{"formula": "zircon-type ZrSiO4", "case": "interstitial magnesium", "xc": "r²SCAN with HSE06 band edges", "remark": "the carriers may be the host's own; a lower state may be missing; a charge may not be stable", "ZPL energy for hole capture by the +1 charge state [eV]": 5.29, "reorganization energy for hole capture by the q = +1 defect [eV]": 0.67, "mean energy of the phonons coupled to hole capture by a centre of charge +1 [meV]": 94, "Huang–Rhys factor S (lower bound, hole capture, q = +1)": 7.1, "ΔE_b (classical, nonradiative hole capture, q = +1) [eV]": 8.00, "emission FWHM at 300 K for hole capture in charge state +1 [eV]": 0.61}
{"formula": "ordered Mg0.75Cd0.25Te", "sg": "P-43m", "case": "vanadium-for-cadmium substitution, ordered phase of the alloy", "xc": "HSE06", "remark": "this method missed its lab check on levels", "zero-phonon line energy E_ZPL for capture of an electron by the defect with charge +1 [eV]": 1.84, "Franck–Condon relaxation energy on electron trapping by the +1 charge state [eV]": 0.36, "avg. phonon energy (e⁻ capture at q = +1) [meV]": 24, "lower-bound estimate of the Huang–Rhys parameter S for electron trapping in charge state +1": 15.3, "classical energy barrier to non-radiative electron capture by the defect in charge state +1 [eV]": 1.49, "E_em (radiative e⁻ capture, initial charge +1) [eV]": 1.47}
{"formula": "ordered Mg0.5Zn0.5Se", "sg": "P-4m2", "case": "iron-for-magnesium substitution, ordered phase of the alloy", "xc": "DD-RSH-CAM", "remark": "this method missed its lab check on levels", "zero-phonon line energy E_ZPL for capture of an electron by the defect with charge +1 [eV]": 2.80, "Franck–Condon relaxation energy on electron trapping by the +1 charge state [eV]": 0.35, "avg. phonon energy (e⁻ capture at q = +1) [meV]": 28, "lower-bound estimate of the Huang–Rhys parameter S for electron trapping in charge state +1": 12.6, "classical energy barrier to non-radiative electron capture by the defect in charge state +1 [eV]": 4.27, "E_em (radiative e⁻ capture, initial charge +1) [eV]": 2.45}
{"formula": "MgZn3Se4", "sg": "P-43m", "case": "interstitial Mo, an ordered alloy", "xc": "HSE06", "remark": "a lower state may be missing; this method missed its lab check on levels", "ZPL energy for hole capture by the +1 charge state [eV]": 1.53, "reorganization energy for hole capture by the q = +1 defect [eV]": 0.32, "mean energy of the phonons coupled to hole capture by a centre of charge +1 [meV]": 25, "Huang–Rhys factor S (lower bound, hole capture, q = +1)": 12.9, "ΔE_b (classical, nonradiative hole capture, q = +1) [eV]": 1.16, "PL peak position for radiative hole capture by the +1 charge state [eV]": 1.21}